First-principles data

r2SCAN predicts that Ag2Ti3 in I4/mmm has a mass per unit volume of 6.96 g cm⁻³, a decomposition energy ΔEd (compound minus competing phases) of 46 meV/atom, a cohesive energy per atom of 3.96 eV/atom and a N(EF) of 0.72 per eV per atom.

r2SCAN predicts that Cu3Pt4Si in I4/mmm has a mass per unit volume of 15.45 g cm⁻³, a decomposition energy ΔEd (compound minus competing phases) of 35 meV/atom, a cohesive energy per atom of 5.25 eV/atom and a N(EF) of 0.33 per eV per atom.

r2SCAN gives Ga4CoSr in Pmma a mass per unit volume of 6.40 g cm⁻³, a decomposition energy ΔEd (compound minus competing phases) of 59 meV/atom, a cohesive energy per atom of 3.33 eV/atom and a N(EF) of 0.33 per eV per atom.

r2SCAN predicts that AlCdAgTe3 in I-42d has a mass per unit volume of 5.43 g cm⁻³, a decomposition energy ΔEd (compound minus competing phases) of 6 meV/atom and a cohesive energy per atom of 2.86 eV/atom.

PBEsol predicts that Co4La3Si4 in I-43m has a mass per unit volume of 6.79 g cm⁻³, a decomposition energy ΔEd (compound minus competing phases) of 47 meV/atom and a N(EF) of 0.72 per eV per atom.

Experiment gives CdTe (P63mc) a density of 5.9 g/cm³ (wurtzite, 300 K). Experiment gives CdTe (ZnS type, F-43m) a cohesive energy of 99 kcal/mol (atomization enthalpy at 298 K, thermochemical cycle). r2SCAN gives hexagonal CdTe a mass per unit volume of 5.66 g cm⁻³, a decomposition energy ΔEd (compound minus competing phases) of -333 meV/atom and a cohesive energy per atom of 2.24 eV/atom.

r2SCAN gives Sn3Sr5 in I4/mcm a mass per unit volume of 4.33 g cm⁻³, a decomposition energy ΔEd (compound minus competing phases) of 4 meV/atom, a cohesive energy per atom of 3.10 eV/atom and a N(EF) of 0.17 per eV per atom.

r2SCAN predicts that Zr4SiC2 in Cmcm has a mass per unit volume of 6.11 g cm⁻³, a decomposition energy ΔEd (compound minus competing phases) of 58 meV/atom, a cohesive energy per atom of 6.98 eV/atom and a N(EF) of 0.44 per eV per atom.

r2SCAN+rVV10 predicts that CuGeAsTe in Pmn21 has a mass per unit volume of 5.85 g cm⁻³, a decomposition energy ΔEd (compound minus competing phases) of 15 meV/atom, a cohesive energy per atom of 3.50 eV/atom and a N(EF) of 0.15 per eV per atom.

r2SCAN+rVV10 gives AgAsS in Pnma a mass per unit volume of 5.18 g cm⁻³, a decomposition energy ΔEd (compound minus competing phases) of 30 meV/atom and a cohesive energy per atom of 3.20 eV/atom.

r2SCAN+rVV10 gives Ba3U2O19As4 in C2/c a mass per unit volume of 5.71 g cm⁻³, a decomposition energy ΔEd (compound minus competing phases) of 0 meV/atom and a cohesive energy per atom of 5.53 eV/atom.

PBEsol gives Zr2CSe MAX phase in P63/mmc a mass per unit volume of 7.11 g cm⁻³, a decomposition energy ΔEd (compound minus competing phases) of -122 meV/atom and a N(EF) of 0.15 per eV per atom.

r2SCAN predicts that Cu15Ni2Sr2 in R-3m has a mass per unit volume of 7.84 g cm⁻³, a decomposition energy ΔEd (compound minus competing phases) of 46 meV/atom, a cohesive energy per atom of 3.76 eV/atom and a N(EF) of 0.39 per eV per atom.

r2SCAN gives anti-K2NiF4-type Sr4P2O a mass per unit volume of 3.85 g cm⁻³, a decomposition energy ΔEd (compound minus competing phases) of -30 meV/atom and a cohesive energy per atom of 4.18 eV/atom.

When Nd2Si2O7 (P21/c) is measured, the density is 5.01 g/cm³ (type G (pseudo-orthorhombic, P21/n), powder, 293 K, pycnometer). r2SCAN gives Nd2Si2O7 in P21/c a mass per unit volume of 5.55 g cm⁻³ and a decomposition energy ΔEd (compound minus competing phases) of -36 meV/atom.

r2SCAN predicts that SnFe3 in Pmmn has a mass per unit volume of 8.39 g cm⁻³, a decomposition energy ΔEd (compound minus competing phases) of 119 meV/atom, a cohesive energy per atom of 4.18 eV/atom and a N(EF) of 0.49 per eV per atom.

r2SCAN predicts that GaSrGe2 in P-3m1 has a mass per unit volume of 5.23 g cm⁻³, a decomposition energy ΔEd (compound minus competing phases) of 30 meV/atom, a cohesive energy per atom of 3.56 eV/atom and a N(EF) of 0.12 per eV per atom.

r2SCAN gives InPr2Ge2 in P4/mbm a mass per unit volume of 7.09 g cm⁻³, a decomposition energy ΔEd (compound minus competing phases) of -27 meV/atom and a N(EF) of 0.41 per eV per atom.

As measured, Ag2HgSnSe4 (orthorhombic, Pmn21) has a density of 6.523 g/cm³ (calculated from X-ray data). r2SCAN+rVV10 predicts that Ag2HgSnSe4 in I-42m has a mass per unit volume of 6.38 g cm⁻³, a decomposition energy ΔEd (compound minus competing phases) of 16 meV/atom and a cohesive energy per atom of 2.93 eV/atom.

r2SCAN+U gives Cr5Sr5O14 in R-3m a mass per unit volume of 5.07 g cm⁻³, a decomposition energy ΔEd (compound minus competing phases) of 19 meV/atom and a N(EF) of 0.39 per eV per atom.

r2SCAN+rVV10 predicts that BaZn(CN2)2 in Pbca has a mass per unit volume of 3.93 g cm⁻³, a decomposition energy ΔEd (compound minus competing phases) of -35 meV/atom and a cohesive energy per atom of 5.43 eV/atom.

r2SCAN+rVV10 gives InTlCs2I6 in Fm-3m a mass per unit volume of 4.82 g cm⁻³, a decomposition energy ΔEd (compound minus competing phases) of 37 meV/atom and a cohesive energy per atom of 2.63 eV/atom.

r2SCAN predicts that Pt3Ca2O8 in R-3m has a mass per unit volume of 7.67 g cm⁻³, a decomposition energy ΔEd (compound minus competing phases) of -19 meV/atom and a cohesive energy per atom of 4.92 eV/atom.

r2SCAN predicts that AlBa2Ge2 in Ibam has a mass per unit volume of 4.61 g cm⁻³, a decomposition energy ΔEd (compound minus competing phases) of 37 meV/atom, a cohesive energy per atom of 3.68 eV/atom and a N(EF) of 0.52 per eV per atom.

r2SCAN gives As2TeSe2 in P21/c a mass per unit volume of 4.88 g cm⁻³, a decomposition energy ΔEd (compound minus competing phases) of -3 meV/atom and a cohesive energy per atom of 2.71 eV/atom.

r2SCAN gives TlPdEr in P-62m a mass per unit volume of 12.32 g cm⁻³, a decomposition energy ΔEd (compound minus competing phases) of -2 meV/atom and a N(EF) of 0.72 per eV per atom.

r2SCAN+rVV10 gives cubic pyrochlore Ta2Ca2O7 a mass per unit volume of 6.53 g cm⁻³, a decomposition energy ΔEd (compound minus competing phases) of 15 meV/atom and a cohesive energy per atom of 7.06 eV/atom.

r2SCAN gives Bi2SiO5 in Cmc21 a mass per unit volume of 7.82 g cm⁻³, a decomposition energy ΔEd (compound minus competing phases) of 11 meV/atom and a cohesive energy per atom of 4.91 eV/atom.

r2SCAN predicts that Rh6MnSc5 in Immm has a mass per unit volume of 7.71 g cm⁻³, a decomposition energy ΔEd (compound minus competing phases) of 3 meV/atom, a cohesive energy per atom of 5.65 eV/atom and a N(EF) of 0.23 per eV per atom.

r2SCAN predicts that Ir14Ni in P42/mnm has a mass per unit volume of 21.13 g cm⁻³, a decomposition energy ΔEd (compound minus competing phases) of 409 meV/atom, a cohesive energy per atom of 6.55 eV/atom and a N(EF) of 1.46 per eV per atom.

r2SCAN gives GaNi27Si26 in Pm-3m a mass per unit volume of 6.68 g cm⁻³, a decomposition energy ΔEd (compound minus competing phases) of 227 meV/atom, a cohesive energy per atom of 4.87 eV/atom and a N(EF) of 0.22 per eV per atom.

r2SCAN+rVV10 predicts that SnCdAg2Te3S in Cm has a mass per unit volume of 5.83 g cm⁻³, a decomposition energy ΔEd (compound minus competing phases) of 53 meV/atom and a cohesive energy per atom of 2.98 eV/atom.